First-principles data

Task: estimate the SCAN+rVV10 result for a Ni-on-Rh substitution in RhTe₆I₃ [R3̄c] (1 in 4) (remark: doubtful: it includes the strain energy of another functional's geometry).
Answer: substitutional energy 1.56 eV

Q: What does DFT-r2SCAN give for a slab cut parallel to the (112̄0) plane of Pt₂Zn₄AlSi (about 10 Å thick (on the ordered crystal's own axes), with Rh for the outermost Pt)?
A: The average DOS within approximately ±0.2 eV of the Fermi level is 0.335 states/eV per atom.

Q: What does DFT-PBEsol give for a W-on-Ti substitution (site 3 of 3) in Ti₃PtSi₄ [Pm] (1 in 12)?
A: The substitutional energy is 1.58 eV.

Q: What does DFT-PBEsol give for a Pb-on-In substitution in InGa₅P₃As₃ [P3m1] (1 in 4)?
A: The computed ε(lowest unoccupied) − ε(highest occupied) is 0.000 eV.

Q: What does DFT-PBEsol give for the neutral Ca vacancy in CaLa₂O₄ [Fd3̄m] (28-atom cell)?
A: The net μ_spin per cell is 2 μ_B and the largest on-site spin moment is 0.217 μ_B.

Q: What does DFT-PBEsol give for LiBa₂RuO₆ [Fm3̄m] (remark: doubtful; without LO-TO splitting)?
A: The highest phonon wavenumber at q = 0 (without LO–TO splitting) is 714 cm-1.

Q: What does DFT-PBEsol give for HfCuSiAs [P4/nmm]?
A: The average volume per atom is 15.5 Å^3/atom.

Task: estimate the DFT-r2SCAN result for an In-on-Ta substitution in wolframite-type ScTaO₄ (1 in 8).
Answer: net μ_spin per cell 2 μ_B and largest on-site spin moment 0.749 μ_B

Q: What does DFT-PBEsol give for a Te-on-Sn substitution in antiperovskite Ba₃SnO [Pm3̄m] (1 in 7)?
A: The substitutional energy is -1.15 eV.

Q: What does DFT-r2SCAN give for ScGa₂CrO₆ [R3]?
A: The magnetization M is 0.30 μB/atom.

Task: estimate the r2SCAN+D3(BJ) result for neutral H at an interstitial site in CaSb₂O₄ [C2/m] (28-atom cell) (remark: doubtful).
Answer: net μ_spin per cell 1 μ_B

Q: What does DFT-PBEsol give for Zn substituting for Ag in SrAg2Al3 [P6/mmm] (1 in 12) (remark: doubtful)?
A: The average DOS within approximately ±0.4 eV of the Fermi level is 0.267 states/eV per atom.

Q: What does DFT-HSE06 give for the (010) surface of BaPd2SnSb [P21/m] (4.7 Å film)?
A: The work function Φ is 3.66 eV.

Q: What does DFT-r2SCAN give for a neutral In antisite on the Sb site in In₃GaAs₃Sb [R3m] (32-atom cell)?
A: The mean radial shift ⟨Δr⟩ of the defect's first neighbours (negative if inward) is 0.004 Å and the largest host-atom relaxation distance is 0.050 Å.

Q: What does r2SCAN+D3(BJ) give for In₂AlGaO₆ [Cm]?
A: The median photon energy of the optical transitions is 9.781 eV and the mixing energy relative to InGaO₃ and InAlO₃ in the Cmc21 structure is 2.537 meV atom⁻¹.

Q: What does DFT (LDA) give for the Ti₂Ir(100) surface [I4/mmm] (4.6 Å film) (remark: doubtful: it includes the strain energy of another functional's geometry)?
A: The surface energy is 3.37 J/m².